Crystal; Space group; Theory; Result
Nb2FeAu; P4/mmm; r2SCAN meta-GGA; theoretical E_gap 0.0 eV
NbS2BrCl; P-1; r2SCAN+rVV10 shifted to the HSE06 gap; "theoretical onset energy in excess of the band gap Eg 0.25 eV; photon energy at which the direct absorption coefficient reaches 10 μm⁻¹ 3.65 eV; α at 589 nm (direct transitions only) 0.00 per μm; η_max of an ideal 0.5 μm thick solar cell (direct transitions only) 8.7 %"
Ba2SrGa2; Immm; r2SCAN meta-GGA; "plasma energy ħω_p 2.26 eV; RMS Fermi velocity 3.64 ×10⁵ m/s; resistivity–mean free path product (ρλ) 36.8 ×10⁻¹⁶ Ω m²; smallest principal plasma frequency 2.16 eV; ωp,max 2.31 eV; resistivity × MFP along the best axis 34.9 ×10⁻¹⁶ Ω m²"
Na2PbTcCl8; P2/m; r2SCAN+rVV10; "electric field gradient Vzz at Na 0.63 ×10²¹ V/m²; ηQ(Na) 0.07; size of the Na NMR quadrupolar coupling CQ 1.58 MHz; highest-frequency Na NQR line 0.790 MHz; electric field gradient Vzz at Pb -37.0 ×10²¹ V/m²; ηQ(Pb) 0.60"
Sc2Mo2C3; C2/m; r2SCAN meta-GGA; "C_abs/V of a small sphere in water (400–700 nm) 14 μm²/μm³; C_abs/V of a small sphere in water (700–1350 nm) 5.6 μm²/μm³"
Ag4TiTe4; I-42m; r2SCAN+rVV10; V/N 29 Å³/atom
HgAsP; Cm; r2SCAN+rVV10; "B/G ratio 1.94; longitudinal wave velocity 3.03 km s⁻¹; transverse speed of sound 1.67 km s⁻¹; mean sound speed 1.87 km s⁻¹; Debye characteristic temperature 196 K; κph,min 0.44 W/m·K"
MnCo2NiN; P4/mmm; r2SCAN meta-GGA; "worst-axis resistivity scaling figure of merit ρ0 × λ 16.8 ×10⁻¹⁶ Ω m²; transport spin polarization 19 %"
La3Pd2In3; P-62m; r2SCAN meta-GGA; "interband contribution to ε2 at 0.5 eV 59; interband contribution to ε2 at 0.75 eV 40; interband contribution to ε2 at 1 eV 40; interband contribution to ε2 at 1.25 eV 35; interband contribution to ε2 at 1.5 eV 26; interband contribution to ε2 at 2 eV 14"
Y6ScSe8; Fm-3m; r2SCAN+rVV10; "minimum Sc–Se interatomic distance 2.79 Å; minimum Y–Se interatomic distance 2.85 Å"
Sr2Au7Zn; P-4m2; r2SCAN meta-GGA; "unscreened intraband plasma energy 4.44 eV; lowest bare plasma energy over all polarisations 4.08 eV; energy of the lowest-lying plasmon 7.22 eV; quasi-static Q_LSPR (−ε1/ε2) at 633 nm 1.0; solar-weighted absorptance of an optically thick sample 34 %; daylight transmittance of a 10 nm film 47 %"
C14H17N3; P-1; r2SCAN+rVV10 shifted to the HSE06 gap; "refractive index in the long-wavelength limit 1.76; clamped-ion dielectric permittivity ε(∞) 3.11; refractive index at a wavelength of 589 nm 1.84; double refraction at long wavelengths 0.439; Δn(589 nm) 0.577; Abbe's number 11"